formula & space group & system & theory & remark & defect formation energy [eV] \\
\hline
La$_{7}$In & No. 225 & neutral In vacancy defect (VIn), 32-atom supercell, La-rich conditions & r2SCAN+SOC & doubtful & 0.91 \\
ZrPd$_{5}$As & No. 123 & neutral As vacancy defect (VAs), supercell size: 28 atoms, reference: pure elements & PET-OMAD-S (machine-learned potential) & - & 1.88 \\
BaVO$_{2}$H & No. 123 & neutral native O interstitial (O$_\text{i}$), supercell size: 30 atoms, reference: pure elements & r2SCAN+D3(BJ)-ATM & - & -2.90 \\
GaAl$_{3}$B$_{2}$P$_{6}$ & No. 5 & neutral Al vacancy defect (VAl) (site 1 of 3), supercell size: 36 atoms, reference: pure elements & LDA & doubtful: it includes the strain energy of another functional's geometry & 3.52 \\
La$_{3}$SeS$_{2}$ & No. 164 & neutral native La interstitial (La$_\text{i}$), supercell size: 24 atoms, reference: pure elements & PET-MAD-S 1.6 (machine-learned potential) & - & 5.32 \\
Sr$_{5}$InAl$_{8}$ & No. 166 & neutral Al vacancy defect (VAl) (3-fold site), supercell size: 28 atoms, reference: pure elements & GGA-PBEsol & - & 1.23 \\
RbMnO$_{2}$ & No. 2 & neutral Rb vacancy defect (VRb) (7-fold site), supercell size: 24 atoms, reference: pure elements & GGA-PBEsol & not the ground state & 1.66 \\
Ba$_{2}$SnBiO$_{6}$ & No. 225 & neutral antisite Sn on the Bi sublattice (SnBi), supercell size: 40 atoms, reference: pure elements & AM05 & doubtful: it includes the strain energy of another functional's geometry & -2.09 \\
B$_{3}$NPAs & No. 8 & neutral B vacancy defect (VB) (next to 2 N), supercell size: 24 atoms, reference: pure elements & r²SCAN & - & 1.83 \\
ordered MoS$_{1.75}$Te$_{0.25}$ & No. 8 & neutral Mo vacancy defect (VMo) (site 4 of 4), supercell size: 24 atoms, reference: pure elements & rev-vdW-DF2 & - & 4.61 \\
Ba$_{2}$GaSnAs & No. 2 & neutral Sn vacancy defect (VSn), supercell size: 30 atoms, reference: pure elements & GGA-PBEsol & - & 1.79 \\
AgCu$_{6}$In & No. 187 & neutral Cu vacancy defect (VCu) (site 2 of 2), supercell size: 24 atoms, reference: pure elements & SevenNet-l3i5 (machine-learned potential) & - & 0.57 \\
VAu & No. 129 & neutral O interstitial defect (O$_\text{i}$), supercell size: 32 atoms, reference: pure elements & r2SCAN+D3(BJ) & doubtful: it includes the strain energy of another functional's geometry & 1.41 \\
Sn$_{3}$GeSSe$_{7}$ & No. 156 & neutral Sn vacancy defect (VSn) (site 1 of 3), supercell size: 48 atoms, reference: pure elements & LDA & - & 2.15 \\
Au$_{2}$SnSb$_{2}$ & No. 166 & neutral Cu interstitial defect (Cu$_\text{i}$), supercell size: 35 atoms, reference: pure elements & GGA-PBEsol & doubtful & 0.35 \\
Sn$_{3}$Ge$_{5}$Si$_{4}$ & No. 8 & neutral Si vacancy defect (VSi) (next to 3 Ge and 1 Si), supercell size: 36 atoms, reference: pure elements & HSE & doubtful: it includes the strain energy of another functional's geometry & 1.82 \\